Calculated properties

* WSc₆O₁₂ in R3̄: DFT-HSE06 (remark: doubtful: it includes the strain energy of another functional's geometry) formation energy per atom -3.4 eV per atom [measured: formation enthalpy -6577.2 kJ/mol]
* Rb₂AsF₅ in I4mm: PET-MAD-S 1.6 (machine-learned potential) formation energy per atom -2.7 eV per atom
* BiCsSeS in Cm: DFT-PBEsol formation energy per atom -0.8 eV per atom
* InSbO₂ in R3̄m: DFT-HSE06 formation energy per atom -1.1 eV per atom
* Hf₂SiAs₃ in P4̄m2: SevenNet-0 (machine-learned potential) formation energy per atom -0.7 eV per atom
* In₂AuPd in P3̄m1: DFT-r2SCAN formation energy per atom -0.4 eV per atom
* MoZn₃O₆ in R3̄: DFT-PBEsol formation energy per atom -1.6 eV per atom
* TlAlSSe in Pm: HSE06+D3(BJ) formation energy per atom -0.5 eV per atom
* SiGe in Iba2: DFT-HSE06 formation energy per atom 0.2 eV per atom
* MgBeSi2P4 in I-4: DFT-HSE06 (remark: doubtful: it includes the strain energy of another functional's geometry) formation energy per atom -0.4 eV per atom
* Zr2Zn3Ge in Pmm2: r²SCAN+SOC formation energy per atom -0.4 eV per atom
* SnPb₄Se₂Te₃ in R3m: DFT-HSE06 formation energy per atom -0.5 eV per atom
* Lu2TiO5 in Cmcm: DFT-r2SCAN formation energy per atom -3.6 eV per atom
* AlIn₄As₄Sb in R3m: optB88-vdW (remark: doubtful: it includes the strain energy of another functional's geometry) formation energy per atom -0.2 eV per atom
* Ga₂InN₂Sb in Cm: r²SCAN+rVV10+SOC formation energy per atom -0.1 eV per atom
* LaNiAs in P63/mmc: DFT-HSE06 formation energy per atom -1.3 eV per atom